Relaxed structures from a DFT study of these cases:
- an O vacancy with 2 N in place of 2 O beside it near the interface of monoclinic HfO2(001) on amorphous SiO2
- an O vacancy near the interface of monoclinic HfO2(001) on amorphous SiO2

They can include metastable forms and reference structures, such as a clean host or a free molecule. Learned potentials proposed many of the starting structures, and made any amorphous part.

A periodic cell (Hf50N2O175Si39, charge +3, net moment 1 μB), relaxed in HSE06:
266
Lattice="11.4649 0 0 0.1224 11.5557 0 0 0 26.6217" pbc="T T T"
O 10.522 1.815 0.137
O 0.541 4.06 0.066
O 2.912 8.611 0.079
O 7.976 8.819 0.112
O 3.479 11.313 0.104
O 1.195 6.729 0.201
O 6.233 4.12 0.363
O 2.838 2.287 0.525
O 9.656 5.298 0.509
O 0.635 9.302 0.492
O 7.492 0.261 0.64
Hf 5.733 11.391 0.662
O 5.496 7.016 0.764
Hf 3.589 6.766 0.949
Hf 10.051 8.992 0.96
Hf 0.83 2.221 1.217
Hf 7.837 4.463 1.291
Hf 9.172 0.757 1.413
Hf 4.775 3.16 1.369
Hf 2.452 10.08 1.531
Hf 0.171 5.577 1.56
Hf 6.875 7.976 1.668
O 1.248 0.298 1.798
O 3.703 4.887 1.797
O 8.384 2.663 1.883
O 5.925 9.723 1.919
O 10.688 7.341 2.029
O 5.53 1.45 2.386
O 10.19 10.675 2.435
O 0.965 3.774 2.546
O 7.802 6.16 2.491
O 3.344 8.358 2.58
O 8.674 8.652 2.741
O 10.888 1.731 2.762
O 1.74 6.261 2.812
O 3.91 10.951 2.795
O 6.393 4.004 2.9
O 3.584 2.822 3.228
O 10.349 5.082 3.211
O 8.189 0.519 3.307
O 1.296 9.713 3.268
O 5.934 7.556 3.5
Hf 0.404 11.534 3.645
Hf 7.229 2.264 3.706
Hf 2.697 4.6 3.664
Hf 9.557 6.947 3.705
Hf 4.906 9.335 3.732
Hf 4.048 1.039 4.017
Hf 10.919 3.341 4.136
Hf 1.835 7.92 4.109
Hf 8.748 10.276 4.101
Hf 6.39 5.684 4.182
O 2.014 0.764 4.439
O 4.397 5.348 4.527
O 6.738 9.989 4.506
O 8.929 2.983 4.592
O 11.299 7.528 4.594
O 5.935 1.291 5.082
O 1.362 3.619 5.104
O 10.618 10.528 5.081
O 8.278 5.91 5.152
O 3.715 8.223 5.18
O 11.223 1.447 5.363
O 2.141 6.067 5.414
O 9.027 8.362 5.406
O 4.456 10.697 5.367
O 6.701 3.761 5.505
O 3.682 2.062 5.917
O 10.564 4.423 5.925
O 1.447 8.98 5.919
O 8.368 11.309 5.96
O 6.024 6.618 6.069
Hf 1.679 1.73 6.252
Hf 4.011 6.358 6.348
Hf 10.941 8.621 6.328
Hf 6.38 10.939 6.284
Hf 8.585 4.041 6.384
Hf 9.996 0.403 6.722
Hf 5.399 2.718 6.736
Hf 0.839 5.073 6.73
Hf 3.189 9.644 6.725
Hf 7.773 7.328 6.788
O 2.236 11.438 7.074
O 4.502 4.54 7.189
O 6.818 9.113 7.169
O 9.13 2.256 7.273
O 11.42 6.871 7.277
O 6.353 1.043 7.728
O 1.729 3.383 7.709
O 10.977 10.273 7.682
O 8.638 5.666 7.807
O 4.082 7.956 7.817
O 4.9 10.517 7.949
O 0.209 1.279 7.959
O 2.535 5.93 8.05
O 9.425 8.176 8.07
O 7.157 3.588 8.2
O 11.146 4.68 8.523
O 2.079 9.281 8.514
O 8.921 0.058 8.585
O 4.362 2.394 8.573
O 6.716 7.005 8.746
Hf 3.473 4.236 8.937
Hf 1.198 11.087 8.856
Hf 8.048 1.847 8.985
Hf 10.292 6.49 9.041
Hf 5.751 8.79 8.951
Hf 4.913 0.56 9.261
Hf 0.285 2.935 9.271
Hf 2.588 7.542 9.426
Hf 9.428 9.78 9.378
Hf 7.204 5.213 9.531
O 2.906 0.207 9.673
O 7.436 9.545 9.802
O 5.193 4.835 9.975
O 0.583 7.169 9.984
O 9.813 2.187 10.091
O 2.146 3.193 10.247
O 11.28 10.204 10.256
O 6.736 0.835 10.373
O 9.062 5.426 10.432
O 0.69 1.053 10.488
O 4.443 7.787 10.503
O 2.931 5.618 10.616
O 5.167 10.222 10.576
O 9.768 8.018 10.774
O 7.536 3.289 10.917
O 11.416 4.113 11.024
O 4.545 1.622 11.091
O 2.137 8.965 11.089
O 9.005 10.897 11.245
Hf 2.571 1.425 11.25
Hf 10.503 0.407 11.491
O 6.76 6.152 11.564
Hf 0.187 8.302 11.626
Hf 9.528 3.639 11.692
Hf 4.773 5.914 11.675
Hf 7.079 10.43 11.665
Hf 3.85 9.428 11.938
Hf 6.276 2.118 11.963
Hf 1.616 4.666 12.003
Hf 8.426 7.034 12.443
O 1.517 6.874 12.465
O 7.52 8.767 12.47
O 2.605 11.34 12.499
O 5.198 3.823 12.673
N 10.671 2.108 12.768
O 2.641 2.929 12.768
O 11.496 10.658 12.76
O 7.273 0.639 13.123
N 9.38 1.893 13.064
O 10.525 7.144 13.148
O 3.994 7.738 13.068
O 5.34 10.601 13.07
O 9.32 4.986 13.16
O 3.327 5.412 13.275
Si 1.42 10.871 13.521
Si 4.033 3.121 13.611
O 0.452 4.817 13.566
Si 2.682 6.885 13.607
O 4.775 1.596 13.659
O 1.858 9.32 13.817
Si 10.609 5.655 13.952
Si 8.533 0.886 14.222
Si 4.963 0.064 14.318
O 8.011 6.905 14.376
O 9.529 11.178 14.737
O 1.241 0.104 14.93
O 3.78 11.004 14.994
O 3.747 3.481 15.108
O 2.023 7.241 15.066
Si 1.373 8.722 15.31
O 11.259 9.064 15.331
O 5.986 0.253 15.526
O 8.001 1.748 15.486
O 10.505 5.531 15.541
O 8.7 9.007 15.785
Si 9.957 9.971 15.807
Si 8.019 7.537 15.852
Si 2.529 11.139 15.994
Si 6.682 1.431 16.416
O 6.537 7.741 16.419
O 2.102 9.628 16.43
O 5.806 2.784 16.533
Si 4.429 3.651 16.566
O 4.607 5.233 16.764
O 8.788 6.671 16.991
Si 10.167 5.855 17.099
O 2.751 0.551 17.167
O 10.275 10.561 17.263
O 3.365 3.077 17.612
O 11.391 6.775 17.647
O 4.352 7.789 17.637
Si 5.887 8.326 17.773
O 6.185 9.907 17.824
O 6.967 0.812 17.861
Si 3.994 6.223 17.911
O 2.41 6.037 17.989
O 10.037 4.602 18.136
Si 2.854 1.714 18.292
O 1.376 1.877 18.843
Si 1.063 6.44 18.769
Si 6.944 11 18.759
Si 10.059 10.635 18.889
O 6.457 7.726 19.169
O 8.46 10.593 19.168
O 3.965 1.288 19.341
O 4.733 5.749 19.262
O 10.65 0.43 19.389
Si 10.626 4.391 19.67
O 0.553 5.217 19.686
O 1.341 7.74 19.656
O 10.788 9.413 19.663
Si 0.245 1.515 19.94
Si 5.953 6.465 20.044
O 5.985 11.192 20.043
O 10.869 2.868 20.113
O 7.188 5.465 20.249
Si 0.687 8.975 20.437
O 1.775 10.182 20.434
Si 4.76 0.686 20.606
O 9.642 4.969 20.8
O 1.036 0.994 21.269
O 5.663 1.829 21.276
Si 8.184 5.037 21.45
O 5.351 6.866 21.497
O 3.59 0.066 21.562
Si 2.121 11.265 21.602
O 7.651 3.592 22.02
O 5.143 4.243 21.995
O 0.421 8.566 21.988
Si 6.149 3.004 22.252
Si 4.976 5.74 22.593
O 8.195 6.194 22.603
O 1.683 10.595 23.029
O 3.496 5.841 23.165
Si 0.713 9.319 23.392
O 6.005 2.369 23.752
O 5.964 5.874 23.867
Si 7.381 6.606 23.95
O 10.766 9.771 24.009
O 7.144 8.17 24.244
O 10.16 0.673 24.358
O 11.2 2.97 24.44
O 1.754 4.542 24.395
O 8.283 10.427 24.531
O 3.533 1.397 24.584
Si 3.24 5.102 24.584
O 1.343 8.379 24.559
Si 4.835 2.372 24.844
O 10.779 5.507 24.759
Si 9.814 10.754 24.83
O 4.218 3.85 24.929
Si 0.349 4.324 25.069
Si 11.104 1.599 25.229
O 8.193 6.016 25.229
Si 7.299 9.391 25.296
O 1.152 1.099 25.72
Si 9.71 6.199 25.744
O 5.966 10.16 25.745
O 3.454 6.117 25.767
Si 2.796 1.085 25.986
O 10.171 7.699 26.027
Si 1.411 8.198 26.159
O 5.263 1.797 26.33
O 9.987 10.755 26.456

A periodic cell (Hf50N2O175Si39, charge +2), relaxed in HSE06:
266
Lattice="11.4649 0 0 0.1224 11.5557 0 0 0 26.6217" pbc="T T T"
O 10.524 1.815 0.141
O 0.54 4.064 0.078
O 2.916 8.618 0.101
O 7.976 8.811 0.098
O 3.483 11.314 0.107
O 1.203 6.732 0.218
O 6.232 4.122 0.323
O 2.839 2.291 0.53
O 9.666 5.309 0.504
O 0.637 9.311 0.515
O 7.501 0.254 0.644
Hf 5.74 11.391 0.657
O 5.487 7.013 0.789
Hf 3.577 6.769 0.977
Hf 10.047 9.007 0.967
Hf 0.832 2.23 1.227
Hf 7.827 4.48 1.26
Hf 9.172 0.774 1.423
Hf 4.786 3.174 1.37
Hf 0.175 5.584 1.576
Hf 2.46 10.093 1.55
Hf 6.873 7.99 1.667
O 1.254 0.313 1.803
O 3.696 4.883 1.79
O 8.378 2.681 1.854
O 5.918 9.736 1.911
O 10.688 7.352 2.017
O 5.539 1.461 2.384
O 10.193 10.693 2.435
O 7.806 6.175 2.468
O 0.975 3.782 2.554
O 3.351 8.374 2.594
O 8.674 8.677 2.729
O 10.893 1.748 2.768
O 6.377 4.027 2.847
O 1.756 6.279 2.808
O 3.915 10.969 2.801
O 3.604 2.842 3.242
O 10.379 5.112 3.23
O 8.202 0.554 3.315
O 1.305 9.736 3.28
O 5.957 7.591 3.506
Hf 0.289 -0.001 3.658
Hf 7.222 2.298 3.69
Hf 2.702 4.615 3.677
Hf 9.565 6.976 3.701
Hf 4.914 9.36 3.746
Hf 4.053 1.054 4.031
Hf 1.845 7.938 4.124
Hf 8.75 10.303 4.108
Hf 10.941 3.358 4.153
Hf 6.39 5.701 4.16
O 2.019 0.783 4.443
O 8.938 3.029 4.545
O 4.396 5.399 4.497
O 6.741 10.034 4.497
O 11.301 7.573 4.578
O 5.949 1.318 5.08
O 1.382 3.643 5.113
O 8.285 5.94 5.116
O 10.627 10.555 5.085
O 3.725 8.255 5.186
O 11.235 1.473 5.372
O 6.686 3.785 5.406
O 2.143 6.091 5.412
O 9.033 8.398 5.379
O 4.463 10.729 5.369
O 3.691 2.06 5.929
O 1.456 9.001 5.924
O 10.582 4.424 5.952
O 8.381 11.321 5.974
O 6.038 6.627 6.051
Hf 1.693 1.732 6.278
Hf 8.573 4.081 6.328
Hf 4.018 6.395 6.346
Hf 10.945 8.671 6.322
Hf 6.38 10.984 6.293
Hf 10.001 0.442 6.743
Hf 5.416 2.759 6.72
Hf 3.193 9.683 6.749
Hf 0.858 5.09 6.752
Hf 7.777 7.376 6.765
O 4.489 4.559 7.145
O 6.824 9.158 7.141
O 2.225 11.451 7.089
O 9.105 2.284 7.205
O 11.425 6.896 7.236
O 6.37 1.081 7.735
O 1.754 3.395 7.709
O 8.661 5.705 7.746
O 10.991 10.315 7.691
O 4.107 7.984 7.814
O 0.231 1.298 7.981
O 7.126 3.659 8.005
O 2.551 5.958 8.027
O 9.448 8.242 8.035
O 4.917 10.563 7.953
O 2.104 9.306 8.516
O 8.975 0.133 8.624
O 4.407 2.444 8.581
O 11.223 4.738 8.613
O 6.731 7.068 8.68
Hf 8.02 1.928 8.925
Hf 3.473 4.26 8.925
Hf 5.788 8.849 8.946
Hf 1.176 11.089 8.929
Hf 10.324 6.574 8.996
Hf 4.933 0.614 9.313
Hf 0.329 2.921 9.296
Hf 7.179 5.244 9.396
Hf 2.635 7.564 9.429
Hf 9.497 9.834 9.408
O 2.895 0.242 9.662
O 7.489 9.555 9.802
O 9.839 2.365 9.934
O 5.2 4.938 9.889
O 0.622 7.16 9.951
O 11.38 10.039 10.243
O 2.193 3.211 10.262
O 9.019 5.559 10.318
O 6.814 0.852 10.387
O 4.503 7.802 10.493
O 0.626 1.123 10.587
O 7.471 3.399 10.564
O 2.956 5.62 10.595
O 5.213 10.252 10.551
O 9.795 8.006 10.755
O 4.584 1.565 11.131
O 2.197 8.947 11.056
O 11.438 3.915 11.199
O 9.082 10.896 11.249
Hf 2.611 1.422 11.269
Hf 9.433 3.901 11.446
O 6.81 6.182 11.55
Hf 10.213 0.789 11.584
Hf 4.836 5.935 11.634
Hf 0.234 8.313 11.573
Hf 7.125 10.452 11.68
Hf 3.887 9.486 11.912
Hf 6.586 2.136 12.012
Hf 1.701 4.652 12.029
N 8.675 2.246 12.393
O 1.561 6.855 12.398
Hf 8.461 7.085 12.456
O 7.574 8.801 12.502
O 2.636 11.297 12.484
O 5.325 3.829 12.623
O 11.453 11.134 12.738
O 2.756 2.929 12.78
O 5.385 10.555 13.039
O 9.404 5.054 13.075
O 3.983 7.837 13.081
O 3.403 5.459 13.235
O 10.576 7.196 13.164
O 7.29 0.409 13.297
N 9.583 1.629 13.336
Si 1.355 10.975 13.475
Si 4.198 3.081 13.561
O 0.537 4.859 13.588
Si 2.71 6.913 13.55
O 4.966 1.591 13.652
O 1.51 9.341 13.691
Si 10.674 5.687 13.927
Si 5.088 0.038 14.287
Si 8.582 0.724 14.376
O 8.019 6.902 14.385
O 1.32 0.144 14.92
O 3.834 10.997 14.875
O 9.505 10.995 14.941
O 2.015 7.269 14.983
O 3.896 3.483 15.051
Si 1.302 8.715 15.234
O 10.519 5.529 15.514
O 11.206 8.924 15.505
O 5.939 0.181 15.633
O 8 1.621 15.608
Si 7.975 7.409 15.906
Si 2.618 11.104 15.911
O 8.677 8.855 16.049
Si 9.926 9.827 15.995
O 2.153 9.594 16.281
O 6.475 7.622 16.433
Si 6.668 1.348 16.502
O 5.802 2.71 16.642
Si 4.429 3.58 16.571
O 4.577 5.155 16.839
O 8.684 6.428 16.992
Si 10.139 5.751 17.078
O 2.874 0.408 17.166
O 10.275 10.451 17.429
O 3.282 2.973 17.519
O 11.296 6.725 17.685
O 4.306 7.728 17.671
Si 5.849 8.244 17.782
Si 3.935 6.165 17.944
O 6.171 9.818 17.859
O 6.941 0.73 17.954
O 2.345 6 17.977
O 10.082 4.476 18.099
Si 2.841 1.609 18.251
O 1.337 1.677 18.774
Si 1.006 6.412 18.769
Si 6.903 10.91 18.817
Si 10.005 10.558 19.029
O 6.43 7.637 19.171
O 4.64 5.713 19.324
O 8.402 10.502 19.284
O 3.932 1.3 19.369
O 10.575 0.368 19.523
O 1.307 7.715 19.647
Si 10.629 4.325 19.651
O 0.526 5.196 19.712
O 10.728 9.352 19.829
Si 0.241 1.436 19.942
O 10.925 2.822 20.11
Si 5.907 6.398 20.058
O 5.909 11.115 20.074
O 7.131 5.38 20.249
Si 0.679 8.919 20.494
O 1.755 10.138 20.468
Si 4.729 0.659 20.614
O 9.601 4.892 20.75
O 1.053 0.971 21.278
O 5.655 1.791 21.28
Si 8.16 4.981 21.431
O 5.357 6.83 21.521
O 3.577 0.038 21.586
Si 2.114 11.233 21.621
O 7.643 3.543 22.03
O 5.133 4.208 22.026
O 0.479 8.484 22.045
Si 6.138 2.963 22.259
Si 4.981 5.709 22.619
O 8.188 6.153 22.574
O 1.678 10.577 23.053
O 3.503 5.832 23.192
Si 0.724 9.294 23.422
O 6.002 2.333 23.759
O 5.98 5.852 23.882
Si 7.397 6.591 23.931
O 10.765 9.757 24.003
O 7.159 8.159 24.224
O 10.173 0.666 24.354
O 1.767 4.518 24.415
O 11.192 2.974 24.452
O 8.29 10.42 24.52
O 3.527 1.398 24.592
Si 3.245 5.096 24.611
O 1.353 8.373 24.595
O 10.805 5.521 24.762
Si 9.82 10.747 24.825
Si 4.835 2.363 24.854
O 4.231 3.845 24.94
Si 0.354 4.322 25.081
Si 11.106 1.596 25.234
O 8.221 6.016 25.207
Si 7.304 9.382 25.281
O 1.153 1.099 25.722
Si 9.731 6.213 25.743
O 5.974 10.158 25.732
O 3.456 6.113 25.789
Si 2.794 1.086 25.996
O 10.184 7.714 26.023
Si 1.415 8.206 26.192
O 5.266 1.79 26.336
O 9.991 10.755 26.448

A periodic cell (Hf50N2O175Si39, charge +1, net moment 1 μB), relaxed in HSE06:
266
Lattice="11.4649 0 0 0.1224 11.5557 0 0 0 26.6217" pbc="T T T"
O 10.523 1.83 0.136
O 0.548 4.076 0.069
O 2.901 8.626 0.079
O 7.972 8.832 0.126
O 3.484 11.325 0.109
O 1.183 6.742 0.191
O 6.225 4.142 0.362
O 2.831 2.299 0.529
O 9.657 5.305 0.522
O 0.625 9.313 0.491
O 7.489 0.269 0.641
Hf 5.727 11.405 0.697
O 5.478 7.034 0.777
Hf 3.572 6.779 0.972
Hf 10.042 9.007 0.977
Hf 0.825 2.23 1.231
Hf 7.825 4.473 1.3
Hf 9.164 0.774 1.424
Hf 4.776 3.177 1.394
Hf 2.446 10.089 1.547
Hf 0.17 5.59 1.58
Hf 6.865 7.982 1.69
O 1.242 0.309 1.794
O 3.692 4.895 1.795
O 8.372 2.673 1.874
O 5.922 9.733 1.927
O 10.676 7.35 2.025
O 5.52 1.448 2.382
O 10.176 10.684 2.421
O 7.793 6.165 2.496
O 0.96 3.78 2.551
O 3.337 8.365 2.579
O 8.665 8.658 2.747
O 10.875 1.742 2.753
O 1.743 6.272 2.808
O 3.907 10.956 2.8
O 6.375 4.006 2.895
O 3.59 2.836 3.241
O 10.359 5.1 3.227
O 8.184 0.535 3.31
O 1.289 9.723 3.268
O 5.929 7.562 3.511
Hf 7.216 2.276 3.731
Hf 2.685 4.608 3.691
Hf 9.547 6.958 3.727
Hf 0.389 11.546 3.655
Hf 4.897 9.342 3.758
Hf 4.037 1.044 4.042
Hf 1.827 7.929 4.131
Hf 8.724 10.285 4.117
Hf 10.912 3.346 4.16
Hf 6.379 5.685 4.207
O 2.002 0.771 4.427
O 4.387 5.356 4.526
O 6.72 9.994 4.51
O 8.917 3.009 4.573
O 11.289 7.54 4.586
O 5.926 1.298 5.078
O 1.358 3.627 5.104
O 10.6 10.539 5.061
O 8.276 5.916 5.153
O 3.707 8.229 5.181
O 11.207 1.45 5.331
O 2.131 6.069 5.417
O 9.018 8.366 5.41
O 4.45 10.704 5.378
O 6.684 3.759 5.494
O 3.67 2.049 5.927
O 1.433 8.976 5.919
O 10.559 4.388 5.964
O 8.343 11.297 5.959
O 6.019 6.602 6.082
Hf 1.659 1.724 6.267
Hf 10.925 8.619 6.35
Hf 6.358 10.933 6.327
Hf 8.562 4.04 6.406
Hf 3.998 6.346 6.384
Hf 9.973 0.411 6.722
Hf 5.387 2.711 6.765
Hf 0.835 5.075 6.772
Hf 7.767 7.329 6.823
Hf 3.182 9.635 6.754
O 2.232 11.432 7.057
O 9.067 2.235 7.23
O 4.477 4.524 7.192
O 6.799 9.108 7.173
O 11.394 6.864 7.263
O 10.954 10.282 7.645
O 6.302 1.022 7.729
O 1.717 3.365 7.703
O 8.634 5.649 7.807
O 4.083 7.938 7.811
O 0.186 1.287 7.887
O 2.522 5.908 8.044
O 4.869 10.494 7.979
O 9.422 8.184 8.081
O 7.131 3.581 8.175
O 2.078 9.268 8.503
O 8.914 0.061 8.582
O 4.348 2.391 8.592
O 11.19 4.709 8.599
O 6.729 7.003 8.745
Hf 1.162 11.075 8.851
Hf 8.014 1.832 8.995
Hf 3.435 4.21 8.969
Hf 5.743 8.784 8.997
Hf 10.296 6.515 9.089
Hf 4.815 0.547 9.322
Hf 0.25 2.897 9.28
Hf 9.451 9.799 9.418
Hf 7.19 5.203 9.537
Hf 2.575 7.537 9.456
O 2.827 0.207 9.699
O 7.444 9.541 9.807
O 9.773 2.287 9.986
O 5.179 4.828 9.954
O 0.586 7.144 9.971
O 11.333 10.081 10.19
O 2.103 3.161 10.259
O 6.701 0.811 10.355
O 0.567 1.002 10.356
O 9.045 5.438 10.439
O 4.482 7.719 10.47
O 2.913 5.585 10.62
O 5.172 10.195 10.606
O 9.77 7.986 10.793
O 7.492 3.264 10.879
O 4.47 1.563 11.15
O 2.192 8.861 11.076
O 11.376 3.899 11.161
O 9.071 10.844 11.28
Hf 2.397 1.374 11.387
O 6.763 6.124 11.549
Hf 10.579 0.417 11.696
Hf 9.452 3.573 11.683
Hf 4.77 5.918 11.664
Hf 0.206 8.348 11.673
Hf 7.125 10.42 11.687
Hf 6.223 2.069 11.945
Hf 1.615 4.637 12.029
Hf 3.867 9.421 12.002
Hf 8.455 7.009 12.407
O 2.809 11.13 12.439
O 1.511 6.845 12.479
O 7.517 8.723 12.451
O 5.262 3.831 12.665
O 11.543 10.283 12.672
N 0.813 1.03 12.804
N 9.517 1.851 12.842
O 2.717 2.99 12.756
O 7.286 0.644 13.093
O 9.3 4.946 13.148
O 4.031 7.679 13.068
O 5.42 10.568 13.122
O 10.521 7.099 13.16
O 3.326 5.391 13.271
Si 1.415 10.996 13.439
Si 4.095 3.147 13.598
O 0.442 4.777 13.591
Si 2.69 6.87 13.6
O 4.819 1.607 13.681
O 1.98 9.374 13.825
Si 10.589 5.612 13.947
Si 8.665 1.01 14.05
Si 5.037 0.066 14.332
O 8.056 6.907 14.374
O 9.628 11.255 14.623
O 1.389 11.525 15.019
O 3.844 3.531 15.096
O 2.041 7.239 15.053
O 3.875 11.059 15.078
Si 1.446 8.76 15.258
O 11.319 9.083 15.32
O 8.106 1.807 15.372
O 6.095 0.271 15.511
O 10.474 5.472 15.544
O 8.747 9.089 15.677
Si 10.026 10.043 15.695
Si 8.097 7.609 15.809
Si 2.582 11.068 16.027
Si 6.823 1.462 16.331
O 6.624 7.789 16.423
O 5.93 2.808 16.499
Si 4.539 3.644 16.542
O 2.205 9.541 16.46
O 4.704 5.221 16.804
O 8.89 6.803 16.987
Si 10.203 5.884 17.084
O 10.296 10.617 17.184
O 2.746 0.454 17.26
O 3.463 3.02 17.548
O 11.479 6.743 17.61
O 4.436 7.786 17.647
O 7.103 0.846 17.795
Si 5.962 8.353 17.772
O 6.245 9.938 17.828
Si 4.075 6.223 17.923
O 2.494 6.021 18.022
O 10.023 4.665 18.167
Si 2.905 1.701 18.267
Si 7.03 11.055 18.709
O 1.44 1.976 18.828
Si 1.124 6.43 18.754
Si 10.127 10.668 18.805
O 8.535 10.627 19.144
O 6.52 7.76 19.183
O 10.738 0.452 19.319
O 4.802 5.769 19.29
O 3.998 1.335 19.363
O 10.857 9.443 19.586
Si 10.649 4.413 19.674
O 0.588 5.221 19.683
O 1.375 7.73 19.654
Si 0.306 1.549 19.892
O 6.072 11.271 19.998
O 10.891 2.879 20.093
Si 6.013 6.502 20.061
O 7.249 5.504 20.279
Si 0.727 8.99 20.398
O 1.837 10.177 20.411
Si 4.815 0.71 20.593
O 9.691 4.969 20.847
O 1.098 1.003 21.218
O 5.697 1.846 21.308
O 3.651 0.052 21.542
Si 8.228 5.059 21.485
O 5.399 6.895 21.514
Si 2.174 11.271 21.569
O 5.163 4.266 21.993
O 0.431 8.606 21.956
O 7.672 3.621 22.053
Si 6.168 3.031 22.275
Si 4.998 5.762 22.595
O 8.23 6.215 22.64
O 1.714 10.613 22.998
O 3.515 5.871 23.163
Si 0.726 9.349 23.369
O 6.012 2.406 23.776
O 5.982 5.878 23.873
Si 7.391 6.622 23.975
O 10.778 9.812 23.976
O 7.138 8.184 24.264
O 10.153 0.697 24.361
O 11.228 2.98 24.441
O 1.745 4.6 24.387
O 8.29 10.428 24.529
O 3.536 1.416 24.594
Si 3.239 5.139 24.586
O 1.339 8.411 24.55
O 10.76 5.508 24.766
Si 9.819 10.768 24.826
Si 4.831 2.398 24.862
O 4.201 3.873 24.918
Si 0.353 4.343 25.078
Si 11.111 1.61 25.234
O 8.186 6.029 25.259
Si 7.298 9.411 25.316
O 1.155 1.096 25.713
O 3.456 6.149 25.769
Si 9.709 6.212 25.764
O 5.967 10.185 25.753
Si 2.796 1.095 25.997
O 10.164 7.716 26.021
Si 1.402 8.216 26.157
O 5.259 1.822 26.342
O 9.992 10.762 26.446
